A neutral V$_{\mathrm{Sb}}$ center in NaSbTe$_2$ (R-3m, #166) (relative to the pure elements, supercell of 28 atoms) was studied in PET-OMat-S+D3(BJ) (machine-learned potential), where its E$_{form}$ equals 2.4 eV. The (110) surface plane of ThSi2-type BaGe$_2$ (I4$_1$/amd, #141) (slab thickness = 8.3 Å) was studied in GGA-PBEsol, where its work function φ equals 3.2 eV. The (010) surface of AuAlC2N4 (C2/m) (7.9 Å film) was studied in GGA-PBEsol, where its VBM depth below vacuum equals 5.5 eV. MgO$_6$Si$_2$Zn (R3, #146) was studied in GGA-PBEsol, where its a-axis length equals 4.754 angstrom and its cell length c equals 13.70 angstrom.